DFT (PBEsol) run on Ca2MgRh2 (Immm) finished: unit-cell edge length a = 4.204 Å, lattice parameter b = 5.760 Å, unit-cell edge length c = 8.592 Å, density ρ = 4.952 g cm⁻³, ⟨d_NN⟩ = 2.771 Å
r2SCAN meta-GGA run on La2Pd4GaAl3 (P-4m2), -2.4% strain applied along the [001] axis finished: unit-cell edge length a = 4.497 Å, unit-cell edge length c = 9.708 Å, density ρ = 7.224 g cm⁻³, ⟨d_NN⟩ = 2.663 Å, smallest first-neighbour distance of palladium = 2.467 Å, longest Pd–X distance (X = first-shell neighbor) = 2.564 Å
r2SCAN meta-GGA run on Cu6InSn (P-6m2), -1.5% biaxial strain in the (0001) plane finished: unit-cell edge length a = 5.415 Å, unit-cell edge length c = 4.335 Å, density ρ = 9.274 g cm⁻³, ⟨d_NN⟩ = 2.592 Å, smallest first-neighbour distance of copper = 2.552 Å, longest Cu–X distance (X = first-shell neighbor) = 2.863 Å
r2SCAN meta-GGA run on AgAuSn8 (C222) finished: unit-cell edge length a = 6.580 Å, lattice parameter b = 11.98 Å, unit-cell edge length c = 6.488 Å, density ρ = 8.146 g cm⁻³, ⟨d_NN⟩ = 2.898 Å